DFT results

a-InGaZnO4 at a low density of 5.53 g/cm³, O atom (bonded to 1 In, 1 Ga and 1 Zn; 3.77 Å from the defect) at interstitial H (charge -1; as a hydroxyl; nearest metals Zn at 2.4 Å, Ga at 2.4 Å, Ga at 2.5 Å, Ga at 2.6 Å and In at 2.7 Å) by LAK on r2SCAN geometries (remark: such values missed their lab check; a learned potential made the glass; metals trap two of the electrons, and in HSE06 such forms are almost never as stable as charge +1; includes a lasting rearrangement of the glass) => ¹⁷O quadrupolar coupling constant C_Q 4.64 MHz
amorphous SiO2 with 4.1 OH per nm², carrying the product of O-H* + Mo(PhEt)2 → O-Mo(PhEt)(PhEt·H)*, reaction Mo(PhEt)(PhEt·H)* + H2 → MoH(PhEt)(PhEt·H)* + H* (with that H on an atom that held the fragment), simulation cell cross-section 1.45 nm² by HSE06-D3(BJ)//r2SCAN+rVV10 (remark: not checked against measurements; a lower path may exist; a structure isn't fully relaxed; one patch of a glass that a learned potential made; the precursor's own reaction is doubtful; the saddle covers only part of the step; the slab has a lower form) => transition-state energy relative to the adsorbed state 1.04 eV, ΔE‡ relative to the separated reactants 0.94 eV
gaseous MgCpH, name: (cyclopentadienyl)hydridomagnesium by ωB97X-D3(BJ) => zero-point vibrational energy (ZPVE) 2.436 eV
amorphous In-Ga-Zn oxide (In:Ga:Zn = 3:2:1), Ga atom (neighbours O at 1.84, 1.86, 1.88 and 1.91 Å; H at 1.91 Å; nearest metal Zn at 2.87 Å; 1.91 Å from the defect) at interstitial H (charge 0; as H on metal; nearest metals Ga at 1.9 Å, In at 2.4 Å, In at 2.5 Å, In at 2.6 Å and Ga at 2.9 Å) by r²SCAN (remark: a learned potential made the glass; this form is never the stable one in HSE06) => local s spin magnetization inside the PAW sphere -0.011 electrons, p-orbital spin population in the atom's PAW sphere -0.008 electrons, d-orbital spin population in the atom's PAW sphere 0.020 electrons
Nd-doped monoclinic HfO2 (P21/c) with Nd on 6.25% of cation sites and charge-compensating vacancies on 1.56% of O sites, lattice-matched to the polar phase's (001) plane under -2% biaxial strain, own minimum-energy orientation, cation disorder from a single Hf30Nd2O63 SQS by r2SCAN+rVV10 => ECN(Nd) 6.1, mean bond length around Nd 2.302 Å, ECN(Hf) 6.6, mean bond length around Hf 2.108 Å, ECN(O) 3.3, mean bond length around O 2.113 Å
SiMe3Cl adsorbed on Si0.5Ge0.5(100), with OH on each dimer's Si and H on its Ge, on alternate sides of the row, non-dissociative adsorption, θ = 0.82 nm⁻² by r2SCAN+rVV10 (remark: one random arrangement of the alloy) => sum of the net atomic Bader charges over the adsorbate 0.03 e, VL shift upon adsorption -0.50 eV
Cu2O(100) with 5.6×10¹⁴ cm⁻² bridging OH (copper native oxide model), reaction [C2H5O]* + MoCl5 → Cl* + [C2H5O]MoCl4 at a full inhibitor layer of ethanol (bound by EtOH + OH* → C2H5O* + H2O; 5.6 per nm²), less one molecule per cell,, simulation cell cross-section 1.43 nm² by rev-vdW-DF2//r2SCAN+rVV10 (remark: not checked against measurements; in the adsorbed product the ligand only bridges to the surface; other bonds change too) => adsorbed-product state energy with respect to the isolated reactants -1.35 eV
rutile-structured SnO2(110) after surface fluorination to 9.3 F/nm², reaction Sn* + F* + SiH4(g) → SnH* + SiH3F(g) at a top Sn atom (originally bonded to 5 O and 1 F), 1.29 nm^2 surface supercell by r2SCAN+rVV10 (remark: not checked against measurements; a state may be metastable; sensitive to the slab's thickness) => energy change on ligand uptake -0.67 eV
Ca/Zr co-substituted wurtzite AlN with cation-site fractions of 16.7% Ca and 16.7% Zr, (0001) film, in-plane biaxial strain +1%, a single quasi-random Al32Ca8Zr8N48 configuration by r²SCAN (remark: not checked against measurements) => unit-cell dimension a 3.343 Å, c-axis lattice constant 5.107 Å
LiPt (P-6m2) by PBEsol + Boltzmann transport with electron-phonon scattering (remark: the same calculation in r2SCAN missed its lab check on Hall coefficients for a constant mean free path; so anisotropic that a polycrystal's value can lie far from the mean) => ordinary Hall coefficient for B ∥ a and ωcτ ≪ 1 at 295 K (RH < 0 for electrons) -0.801 ×10⁻¹⁰ m³/C, low-field ordinary RH (295 K, H ∥ c) 1.95 ×10⁻¹⁰ m³/C, orientationally averaged weak-field ordinary Hall coefficient at 295 K 0.114 ×10⁻¹⁰ m³/C
polar orthorhombic (Pca21) ZrO2 with 12.5% Ce on the cation sites, the dopants filling adjacent cation planes in turn, normal to the b axis, 0 GPa, relaxed Zr28Ce4O64 supercell, single domain, 1-axis on the long axis, 3-axis on the polarization vector as defined from cubic fluorite by r2SCAN+rVV10 => clamped-ion piezoelectric coefficient e33 0.64 C m⁻², ion-relaxation contribution to e33 -2.66 C m⁻², elastic stiffness coefficient C33, clamped-ion contribution 415 GPa
O vacancy near an interface of the HfO2/SiO2/Si(001) stack, within the amorphous HfO2 layer, at a distance of 4.5 Å from its first boundary with SiO2 (interface 2), site with 3 nearest-neighbor Hf by HSE06 (remark: one site in one model; a metastable level; the glass itself may hold the carrier; a nearby site is lower; a lower state of another sort isn't counted; not converged with the cell's size; this method missed its lab check; includes rebonding) => ΔQ (+1/0) 18.6 amu^½ Å
Rh(C2H4)2Cp adsorbed on Rh(211) by rev-vdW-DF2 (remark: some starts fell apart, so it may be short-lived) => change in zero-point energy upon adsorption -0.1 eV, Bader net charge Q_ads -0.12 e, work function shift on adsorption at 1 adsorbate per 1.78 nm² -0.69 eV, highest-frequency harmonic mode of the adsorbate 3111 cm^-1
dissociative electron attachment to gas-phase TaOI yielding TaI⁻ + O by ωB97M-V//ωB97X-D3(BJ) (remark: not checked against measurements; a ground state's spin is unsure) => thermochemical onset at 0 K 6.31 eV
SiICH2CHCH2(ads) on PtSi(011) (b < a < c setting) with outermost Si layer by optB88-vdW//rev-vdW-DF2 (remark: the same calculation in rev-vdW-DF2 missed its lab check) => formation energy w.r.t. CH4(g) + SiH4(g) + HI(g) + H2(g) 0.19 eV
a Si dangling bond (backed by three O) with Al in place of the Si near the interface of SiO2 on Si(001), 3.1 Å into the amorphous SiO2 from interface 1 by HSE06 (remark: one site in one model) => total spin magnetisation in charge state 0 0.00 μ_B, shortest bond distance from the Al atom, to a neighbouring O, charge state 0 1.672 Å, partial charge of the aluminum atom from intrinsic atomic orbitals, charge state 0 1.50 e
the aqueous equilibrium [Zn(H2O)6]²⁺ + C3H6NO2⁻ ⇌ [Zn(C3H6NO2)(H2O)4]⁺ + 2 H2O, ligand, in any protonation state: β-alaninate by r2SCAN-D4/SMD//B3LYP-D4 with 12 explicit outer waters (remark: the same calculation in ωB97M-V/SMD missed its lab check; the method's mean absolute error on like measurements is 1.9 log units) => base-10 logarithm of the binding constant K at 25 °C 5.4
P(CH3)3(ads) on Cu(111), cell cross-section 0.9 nm^2 by RPBE//rev-vdW-DF2 => mean adsorption energy per adsorbate at 1.1 per nm² (negative values mean binding) -0.49 eV, mean adsorption energy per adsorbate at 2.2 per nm² (negative values mean binding) -0.22 eV, mean adsorption energy per adsorbate at 3.3 per nm² (negative values mean binding) 0.23 eV
SiF3I(ads) → SiF3(ads) + I(ads) on Si-terminated NiSi2(111) by optB88-vdW//rev-vdW-DF2 (remark: the same calculation in rev-vdW-DF2 missed its lab check) => activation barrier relative to the adsorbed reactant 0.35 eV, TS energy vs. gas-phase reactant -0.09 eV
MoO2Cl2 + clean bixbyite Y2O3(111) system, non-dissociative adsorption, θ = 0.52 nm⁻² by r2SCAN+rVV10 (remark: partly dissociated, with a bond stretched by over 18%; at best metastable, as a reacted form is lower in r2SCAN+rVV10) => sum of the net atomic Bader charges over the adsorbate -0.52 e, VL shift upon adsorption 0.69 eV
CHNH2 on Mo(321) by rev-vdW-DF2 => Bader net charge Q_ads -0.54 e, work function shift on adsorption at 1 adsorbate per 1.11 nm² -0.43 eV, highest-frequency harmonic mode of the adsorbate 3433 cm^-1
the reaction Ir(CH2CHCH2)(CH2CCH2)* → Ir(CH2CHCH2)* + CH2CCH2* on Ir(211) by harmonic transition-state theory on optB88-vdW//rev-vdW-DF2 (remark: the same calculation in rev-vdW-DF2 missed its lab check on barriers) => log10(k1/s⁻¹), forward step, T = 200 °C 5.5, log10(k1/s⁻¹), forward step, T = 300 °C 6.9, log10(k1/s⁻¹), forward step, T = 400 °C 7.8, 300 °C reverse rate constant per site at unit coverages, log10(k/s⁻¹) 5.4
C2H6 surface species on an Al3Ta(110) slab with aluminum termination by detailed balance with unit sticking on r2SCAN+rVV10//rev-vdW-DF2 (remark: the same calculation in rev-vdW-DF2 missed its lab check on binding energies) => log10 k_des(200 °C) in s⁻¹ 12.0, log10 k_des(300 °C) in s⁻¹ 12.2, log10 k_des(400 °C) in s⁻¹ 12.3
Me2AlCl on bare TiN(100), non-dissociative adsorption, θ = 0.86 nm⁻² by r2SCAN+rVV10 (remark: this method missed its lab check) => energy of adsorption from one-half of an isolated [(CH3)2AlCl]2 molecule -1.68 eV